Simulation summary

compound & case & functional & remark & minimum adsorbate–surface Al–Rh distance [angstrom] & shortest Al-Al bond length at the adsorbate/surface interface [angstrom] & minimum adsorbate–surface H–Al distance [angstrom] & length of the Al–N bond in the adsorbed state [angstrom] & length of the C–N bond in the adsorbed state [angstrom] & longest aluminum-hydrogen bond length in the adsorbate [angstrom] \\
\hline
AlH3(N(CH3)3) adsorbed on Rh(111) precovered with 11.9 Al per nm² & 1.01 nm² cell & rev-vdW-DF2 & the search may have missed a lower arrangement of the layer & 2.45 & 2.81 & 1.68 & 2.13 & 1.49 & 1.93 \\